## Cs2CdTiO4 (I-4)
DFT-PBEsol results
volume: 19.8 Å³/atom

## RuO4 (ruthenium(VIII) oxide) (C2/c), biaxially strained by +1% in the (001) plane
HSE06+D3 results
volume: 16.6 Å³/atom